compound & symmetry & case & theory & remark & result \\
\hline
solid Hf(C16H34N2O2)(OiPr)2 (C16H34N2O2 has SMILES CN(CCN(C)CC([O-])C(C)(C)C)CC([O-])C(C)(C)C) & - & hypothetical P-1 molecular crystal with 2 formula units in the primitive cell, packing taken from the Ti analog & rev-vdW-DF2 & this method missed its lab check on differences between like compounds; this functional's sublimation energies depend on the pseudopotentials & static sublimation energy (no vibrations) 140.9 kJ/mol; sublimation enthalpy at 298 K (estimated as the static energy minus 2RT) 135.9 kJ/mol; energy to separate the crystal into unrelaxed molecules 147.7 kJ/mol; energy change of a free molecule on relaxing from its shape in the crystal -6.8 kJ/mol \\
diamond cubic Si & - & cobalt–carbon defect pair ($\mathrm{Co_{i}}$–$\mathrm{C_{Si}}$), charge 0, spin 1/2, about C2v symmetry, nucleus: Si with 4 Si at 2.36 to 2.44 Å, 4.7 Å from the atom with the most spin, mean of 2 alike & HSE06 hybrid DFT & the isotropic part lacks core polarization & principal ²⁹Si hyperfine value (smallest in size) 8.54 MHz; principal ²⁹Si hyperfine value (middle in size) 8.77 MHz; principal ²⁹Si hyperfine value (largest in size) 8.86 MHz \\
the gas-phase reaction GeH3(NEt2) → GeH3(NHEt) + C2H4 & - & - & transition-state theory on r²SCAN-D4//PBE0-D3(BJ) & not checked against measurements & log10 of the high-pressure rate constant in s⁻¹ (200 °C) -15.1; log10 of the high-pressure rate constant in s⁻¹ (300 °C) -10.1; log10 of the high-pressure rate constant in s⁻¹ (400 °C) -6.6 \\
ZrO2 & P42/nmc & Sb on Zr's site & r2SCAN meta-GGA & - & Bader charge of the Sb atom (defect charge +1) 3.06 e; Bader charge of the Sb atom (defect charge -1) 2.10 e \\
a rearranged form of bare monoclinic HfO2(001), after adsorbing 2.8 HF per nm² & - & 1.05 nm² cell & r²SCAN+rVV10 & a rebuilt layer, which a real surface needn't reach & mean Bader charge before the modification (surface O bonded to 1 H of the added atoms) -1.28 e; mean Bader charge after the modification (surface O bonded to 1 H of the added atoms) -1.29 e; mean length of the intact back bonds to Hf before the modification (surface O bonded to 1 H of the added atoms) 1.969 Å; mean length of the intact back bonds to Hf after the modification (surface O bonded to 1 H of the added atoms) 2.153 Å \\
the gas-phase dissociative electron attachment e⁻ + CF2BrCF2Br → CF2Br⁻ + CF2Br & - & parent molecule: 1,2-dibromotetrafluoroethane & CCSD(T)//ωB97X-D3(BJ) & not checked against measurements & thermochemical threshold energy at 0 K 1.50 eV \\
a-InGaZnO$_4$ (6.9 OH/nm²) & - & Si atom (in Cl5Si2; bonded to 2 Cl and Si, and to O of the surface) of reacted Si2Cl6 (split into Cl5Si2 (on O) and Cl (on Ga)), surface coverage 0.86 nm⁻² & r²SCAN ΔSCF on r²SCAN+rVV10 geometries & its lab check passed, but had no case like this; one small patch, and a learned potential made the glass; the surface is metastable, as it has a lower form; other products may be lower & core-level Si 2p3/2 binding energy (from the vacuum level of the adsorbate-free surface, calibrated to one measured line) 107.43 eV \\
alpha-quartz SiO$_2$ & P3$_2$21, #154 & aluminum-for-silicon substitution ($\mathrm{Al_{Si}}$) & DD-RSH-CAM & a lower state may be missing; a further charge may be stable; this method missed its lab check & highest stable charge 3 e; lowest stable charge -1 e \\
SiH$_3$CH$_3$* dissociation to SiH$_2$CH$_3$* + H* at the (0001) surface of ruthenium & - & - & RPBE//rev-vdW-DF2 & it probably has a faster way to split; no saddle was found on the path; a reactant or product has no intact minimum & energy of the proposed path's top relative to the gas-phase reactant -1.42 eV \\
V_O at the 180° domain wall parallel to (110) in the polar orthorhombic Pca2₁ phase of Hf$_{0.5}$Zr$_{0.5}$O$_2$ & - & with the tetragonal pattern reversed and the polar layers in register, cations ordered in planes that alternate along c, charge 0, defect at (0.25, 0.75, 0.25) of the non-polar parent's cell, 3-fold O site, one defect per 74 Å² of wall & PBEsol on r²SCAN+rVV10 geometries & not checked against measurements & binding energy to the wall (positive if they attract) 0.287 eV; size of its energy difference between the two domains 0.001 eV \\
otherwise hydrogen-terminated silicon (001)-(2×1) with one germanium atom in the nearest equivalent top site not bonded to the reaction site & - & reaction SiHCl3(g) → SiHCl2* + Cl* (dissociative adsorption) at the two atoms of one dimer (bare Si and bare Si), 2.36 nm² supercell & rev-vdW-DF2//r²SCAN+rVV10 & r2SCAN+rVV10 missed its lab check on barriers & activation barrier (from the adsorbed state) 0.19 eV; transition-state energy (relative to the separated reactants) -0.18 eV; reverse barrier 2.08 eV; overall barrier (largest rise from any state to a later one) 0.19 eV \\
F on O's site in a stack of amorphous SiO2 between TaN(001) electrodes with 4.0 more O per nm² & - & 2.5 Å from the electrode's outer plane at interface 1, at a site bonded to 1 Si + 1 Ta, 8.0×10¹³ per cm² & HSE06 hybrid DFT & one site in one model; only its sign was checked against measurements & shift of the electron barrier (positive if the effective work function rises) -0.34 eV \\
cuprite (Cu$_2$O) & - & chromium-for-copper substitution ($\mathrm{Cr_{Cu}}$) & HSE06 hybrid DFT & this method missed its lab check & highest stable charge 1 e; lowest stable charge 0.00 e \\
Au & Fm-3m, #225 & freestanding 0.57-nm-diameter nanowire oriented along the [100] direction, 6 atoms per period & r2SCAN meta-GGA & this method missed its lab check on elements' work functions; partly reconstructed from the ideal cut; may not be converged in k-points & work function 5.37 eV \\
cubic BAs & - & carbon interstitial defect ($\mathrm{C_{i}}$), defect charge +1, spin magnetic moment 1 μ$_B$ & DFT (PBEsol) & from a small supercell, whose images affect the defect strongly & on-site force constant of C (softest direction) 3.2 eV/Å²; on-site force constant of C (intermediate direction) 25.4 eV/Å²; on-site force constant of C (stiffest direction) 43.1 eV/Å² \\
amorphous Ga-Zn oxide (Ga:Zn = 1:2) & - & Zn atom (with a share of the trapped electrons; neighbours O at 2.00, 2.02 and 2.07 Å; nearest metal Ga at 2.38 Å; 3.23 Å from the defect) at interstitial H (charge -1; as a hydroxyl; nearest metals Ga at 2.3 Å, Zn at 2.4 Å, Ga at 2.7 Å, Ga at 2.8 Å and Zn at 2.9 Å) & r2SCAN meta-GGA & not checked against measurements; a learned potential made the glass; metals trap two of the electrons, and in HSE06 such forms are almost never as stable as charge +1; without the cell's charged background, about 0.2 eV higher per unit of positive charge; with the core hole its sign may differ & initial-state Zn 1s binding-energy shift (relative to its element's mean in the defect-free film) 0.30 eV; initial-state Zn 1s binding-energy shift (relative to the same atom without the defect) -0.09 eV \\
H impurity at the bcc-Mo Σ11(332)[1-10] STGB & - & areal solute density 1/0.93 nm⁻² & RPBE & the same calculation in r2SCAN missed its lab check & segregation energy from an interstitial site in bulk Mo (negative if bound) (most stable site) -0.77 eV \\
an isolated pair of neutral Zn and Xe atoms & - & lowest electronic state found, positive if the Xe end is positive & scalar-relativistic r²SCAN & - & dipole moment (2.2 Å apart) 3.98 D; dipole moment (2.4 Å apart) 3.25 D; dipole moment (2.6 Å apart) 2.55 D; dipole moment (2.8 Å apart) 1.92 D; dipole moment (3 Å apart) 1.41 D; dipole moment (3.25 Å apart) 0.91 D \\
InCp adsorbed on bare Cu(111) & - & intact molecule, surface coverage 1.14 nm^-2 & vdW-DF2 & - & shortest bond from adsorbate In to surface Cu 2.87 Å \\
NiAl & Pm-3m, #221 & under (123)[11-1] shear, all other stress components relaxed & DFT (PBEsol) & - & true shear stress (at 1.4% shear strain) 0.74 GPa; true shear stress (at 3.5% shear strain) 1.93 GPa; true shear stress (at 7% shear strain) 4.05 GPa; true shear stress (at 10.5% shear strain) 6.13 GPa; true shear stress (at 14% shear strain) 7.91 GPa; true shear stress (at 17.5% shear strain) 9.44 GPa \\
a-Al$_2$O$_3$ (7.2 OH/nm²) & - & reaction WCl5 → WCl4* + Cl*, 1.11 nm² periodic slab, gas held at 10 Pa & transition-state theory on HSE06-D3(BJ)//r²SCAN+rVV10 & r2SCAN+rVV10 missed its lab check on sticking probabilities; a higher saddle may lie on the way; an unconfirmed saddle; includes a surface proton's move; one patch of a glass that a learned potential made; other bonds change too; the adsorbed molecule has a nearly broken bond; the slab has a lower form; with estimated vibrations & log10 of the rate constant of the reaction from the adsorbed state in s⁻¹ (250 °C) 9.3 \\
Sb-doped Si (Fd-3m, 3.9×10²⁰ cm⁻³, 0.781 at.% substitutional Sb) & - & neutral dopants in a periodic supercell, undoped r2SCAN lattice parameters, without SOC & LAK on r²SCAN geometries & the same calculation in HSE06 missed its lab check & calculated change in the band gap (undoped host with as many electrons in jellium) -0.002 eV; optical effective mass (undoped host with as many electrons in jellium) 0.341 m_e; unscreened plasma energy (undoped host with as many electrons in jellium) 1.25 eV \\
Sc/F co-substituted rutile TiO$_2$ (2 Ti-site Sc and 2 O-site F per 8 f.u.) & - & energetically most favorable arrangement found, no external stress, P1 space group, axes of the rutile parent cell with a ≤ b, single-domain fixed-cell response at 0 K & DFT-LDA & the same calculation in r2SCAN+rVV10 missed its lab check; the cell is polar, so this may be a frozen ferroelectric's response; undoped rutile TiO2 comes out much too soft & mean static permittivity 58.6; static permittivity along a 65.2; static permittivity along b 65.3; static permittivity along c 45.4 \\
reaction Pt(CH3)2(cod)(g) + SiH2I2(g) → PtSi(s) + 4 C2H2(g) + 3 H2(g) + 2 CH3(g) + 2 I(g) & - & cod: 1,5-cyclooctadiene & optB88-vdW//rev-vdW-DF2 & this method missed its lab check, putting depositions too far uphill & electronic reaction energy 14.84 eV; reaction free energy with each gas at 1 bar (200 °C) 7.52 eV; reaction free energy with each gas at 1 bar (300 °C) 6.21 eV; reaction free energy with each gas at 1 bar (400 °C) 4.90 eV \\